Computed values

Task: estimate the r2SCAN ΔSCF on r2SCAN+rVV10 geometries result for a surface As atom (bonded to H and 3 In; 0.4 Å below the adsorbate-free surface's top heavy atom) beside the adsorbed product of the step MeOH → OMe* + H* (MeOH dissociates at a bond to H) on bare InAs (110) substrate (coverage 0.64 per nm²) (remark: its lab check passed, but had no case like this; the product may have lower forms).
Answer: ΔE<sub>B</sub>(As 3d5/2) relative to the substrate line 0.63 eV, initial-state contribution to the As 3d5/2 core-level shift relative to the substrate peak 0.23 eV and final-state contribution to the As 3d5/2 core-level shift relative to the substrate peak 0.40 eV